Within RPBE on rescaled PBEsol geometries, the molybdenum impurity atom on the (111) facet of Rh (Fm-3m) (unreconstructed, with the B step (close-packed, with a triangular microfacet), on the vicinal (332) surface with terraces 12.3 Å wide, one Mo per 8.0 Å of step) (remark: the same calculation in r2SCAN+rVV10 missed its lab check; a single point with large forces left, so relaxing it would change the energy) is found to have a binding energy to the step (from its best terrace site to its best step site, positive if it gathers at steps) of 0.48 eV, a change in the step energy per length (on moving the Mo from the terrace to the step) of -59 meV/Å, a log10 of the ratio of its best step site's occupancy to its best terrace site's (dilute Boltzmann estimate at 25 °C) of 8.1, a log10 of the ratio of its best step site's occupancy to its best terrace site's (dilute Boltzmann estimate at 200 °C) of 5.1 and a log10 of the ratio of its best step site's occupancy to its best terrace site's (dilute Boltzmann estimate at 400 °C) of 3.6.